Calculated properties

r²SCAN+rVV10 predicts that Hg₂CdTeS₂ (100) (space group #36) has a γ_surf of 0.28 J m⁻².
r²SCAN+rVV10 predicts that the (1-11) surface of C14H12N4S2F2 (space group P-1) has a γ_surf of 0.16 J m⁻².
r2SCAN gives ordered CdGeAs₀.₅P₁.₅ (210) (space group #5) a γ_surf of 0.71 J m⁻².
r2SCAN predicts that the (311) surface of Mg6SiO8 (space group Fm-3m) (remark: may be polar) has a γ_surf of 2.23 J m⁻².